Crystal & Space group & Method & Remark & Energy relative to the composition-weighted average of In4P2AsSb and Al4P2AsSb in their I-4 forms [meV per atom] \\
\hline
ordered Al0.75In0.25P0.5As0.25Sb0.25 & P1 & PBEsol+D3 & doubtful: it includes the strain energy of another functional's geometry & -0.453 \\